First-principles data

Formula & Symmetry & Method & Calculated band gap [eV] \\
\hline
orthorhombic AlOCl & Pca2_1, orthorhombic & DFT-HSE06 & 5.6 \\